DFT results

r2SCAN gives a neutral aluminum vacancy (V_Al) (site 3 of 3) in ScGa₄Al₃N₈ (#6) (32-atom cell) a calculated widest gap near the Fermi level of 0.964 eV and a calculated gap between filled and empty levels of 0.964 eV.
HSE06 gives a sheet of BiSbSeTe2 (R3m) (1 layer) (remark: doubtful) an electron affinity of 4.6 eV.
HSE06@PBE predicts that the (11-20) facet of Al₂O₃ (#148) (7.2 Å film) has an ionization potential of 8.6 eV.
PET-OMat-S (machine-learned potential) gives the (100) facet of ZrNiSi₂ (#31) (3.9 Å film) a surface energy of 1.4 J/m².
PBE predicts that HfZr₂TiO₈ (#35) has a lattice constant a of 6.819 Å, a lattice constant b of 6.828 Å and a lattice constant c of 6.376 Å.
LDA gives MnHfO₃ (#161) a lattice constant a of 5.253 Å and a lattice constant c of 14.23 Å.
revTPSS predicts that Ca₉Sn₂GeO₃ (#164) (remark: doubtful: it includes the strain energy of another functional's geometry) has an energy of mixing from Ca3SnO and Ca3GeO in the Pm-3m structure of 2.809 meV/atom.
r2SCAN+D4 predicts that Tl2O (R-3m) has a formation energy of -0.7 eV per atom. Experiment gives it a formation enthalpy of -178.7 kJ/mol (298 K).
MACE-MPA-0 (machine-learned potential) gives a neutral Nb vacancy (site 1 of 2) in Nb2WMoSe8 (Pmm2) (24-atom cell, from the pure elements) (remark: doubtful: it includes the strain energy of another functional's geometry) a formation energy of 4.2 eV.
HSE06@PBE predicts that the (0001) facet of hexagonal La₂O₃ (#164) (6.0 Å film) has an electron affinity of 1.3 eV. As measured, La2O3 (P-3m1) has an electron affinity of 1.9 eV.
SCAN gives an isolated sheet of 2H-WTe₂ (4 layers) an ionization potential of 4.7 eV.
RPBE predicts that Zn₄SeTe₃ (#160) has a calculated widest gap near the Fermi level of 0.761 eV and a calculated gap between filled and empty levels of 0.761 eV.
PBE gives the (001) surface of MnFe2CoNi2 (P2/m) (6.1 Å film) a density of states within about 0.2 eV of the Fermi level of 0.753 states/eV per atom, a spin polarisation near the Fermi level of -36.12 % and a largest spin moment on one atom of 3.242 μB.
PBE predicts that Zr5Be (R32) has a density of states within about 0.4 eV of the Fermi level of 1.171 states/eV per atom.
PBE+D3(BJ) gives an isolated sheet of BiSbS₂I₂ (#26) (1 layer) an ionization potential of 6.2 eV.
r2SCAN gives SrBi2O6 (P-31m) a formation energy of -1.5 eV per atom.